ZrN in Fm-3m, S trapped at a vacancy of Zr, S next to 1 N, including the vacancy's formation, S taken from H2S with release of H2, removed Zr referred to the pure element; r²SCAN+rVV10 on rescaled r²SCAN geometries (remark: not checked against measurements); heat of solution without zero-point correction 5.94 eV; heat of solution with the ZPE correction calculated in r2SCAN 5.86 eV
amorphous TiSi<sub>2</sub>O<sub>6</sub> network, one triplet O2 molecule, guest in the most stable position of one cell, its centre 2.97 Å from the nearest atom of the empty glass, nearest guest–host pair O–O at 2.94 Å; r²SCAN on r²SCAN+rVV10 geometries (remark: not checked against measurements; a learned potential made the glass; the search can miss sites where the gas takes an electron or reacts); incorporation energy E<sub>inc</sub> (free-gas reference, negative means bound) -0.10 eV
NW in Pm-3m, rhodium substituting for tungsten, rich limits from the elemental reference phases or the onset of spontaneous vacancy formation, neglecting secondary compound phases; PBEsol on r²SCAN geometries (remark: not checked against measurements); heat of solution of bulk rhodium at the W-rich limit 2.16 eV; heat of solution of bulk rhodium at the N-rich limit 1.07 eV
W_i in a-Si:H ([H] = 10 at.%), total cell charge 0, mean over cells of the lowest-energy site; r2SCAN (remark: not checked against measurements; a learned potential made the glass); dissolution energy relative to bulk W 0.23 eV; E<sub>sol</sub> vs. isolated W atom -7.70 eV
AlSc in Pm-3m, cobalt substituting for aluminum; r2SCAN (remark: not checked against measurements); solution energy of Co relative to bulk Co and bulk Al 0.04 eV
CTa in Fm-3m, iridium substituting for tantalum; PBEsol on r²SCAN geometries (remark: not checked against measurements); solution energy of Ir relative to bulk Ir and bulk Ta 4.41 eV
Si<sub>3</sub>Ti<sub>5</sub> in P6<sub>3</sub>/mcm, rhodium substituting for silicon, rich limits from the elemental reference phases or the onset of spontaneous vacancy formation, neglecting secondary compound phases; optB86b-vdW on r²SCAN geometries (remark: not checked against measurements); heat of solution of bulk rhodium at the Ti-rich limit -0.89 eV; heat of solution of bulk rhodium at the Si-rich limit 1.17 eV
CoSi in P2<sub>1</sub>3, Cl trapped at a vacancy of Co, Cl coordinated by 5 Si and 2 Co, vacancy formation energy included, Cl from HCl releasing H<sub>2</sub>, removed Co referenced to elemental Co; r2SCAN (remark: not checked against measurements); heat of solution without zero-point correction 7.47 eV; ZPE-corrected solution energy 7.47 eV
NiSi2 in Fm-3m, Sc on Ni's site; RPBE on r²SCAN geometries (remark: not checked against measurements); solution energy of Sc relative to bulk Sc and bulk Ni 2.89 eV
amorphous In<sub>2</sub>O<sub>3</sub> network, one He atom, most favorable site in one cell, center to nearest glass atom 2.16 Å before insertion, shortest contact after insertion 2.27 Å for He–O; rev-vdW-DF2 on r²SCAN+rVV10 geometries (remark: not checked against measurements; a learned potential made the glass); incorporation energy E<sub>inc</sub> (free-gas reference, negative means bound) 0.51 eV
CNb in Fm-3m, osmium substituting for carbon; RPBE on r²SCAN geometries (remark: not checked against measurements; the ideal crystal is unstable in this method); heat of solution of osmium (references: bulk Os, diamond-phase carbon) 5.97 eV
NTi in Fm-3m, cadmium substituting for nitrogen, rich limits from the elemental reference phases or the onset of spontaneous vacancy formation, neglecting secondary compound phases; RPBE on r²SCAN geometries (remark: not checked against measurements); heat of solution of bulk cadmium at the Ti-rich limit 7.37 eV; heat of solution of bulk cadmium at the N-rich limit 9.14 eV
excess Pd atom in non-crystalline Ti<sub>38</sub>B<sub>25</sub>N<sub>37</sub>, initially placed in the largest voids and relaxed, averaged over sites; PBEsol on r²SCAN geometries (remark: not checked against measurements; a learned potential made the glass); dissolution energy relative to bulk Pd 0.48 eV
excess Ga atom in non-crystalline HfO<sub>2</sub>, q = +3, midgap Fermi level, mean over the most stable site in each supercell; HSE06 on r²SCAN geometries (remark: not checked against measurements; a learned potential made the glass); E<sub>sol</sub> vs. isolated Ga atom -3.51 eV
NNb<sub>2</sub> in P-31m, germanium substituting for nitrogen, most stable of the symmetry-inequivalent sites; PBEsol on r²SCAN geometries (remark: not checked against measurements); defect formation energy of dissolved Ge, chemical potentials set by bulk Ge and N<sub>2</sub> 5.66 eV
amorphous CaMgSi2O6, one triplet O2 molecule, at one cell's lowest site, centred 2.24 Å from the nearest atom of the undisturbed glass, closest contact O to O 2.48 Å; r²SCAN on r²SCAN+rVV10 geometries (remark: not checked against measurements; a learned potential made the glass; the search can miss sites where the gas takes an electron or reacts); incorporation energy E<sub>inc</sub> (free-gas reference, negative means bound) 0.52 eV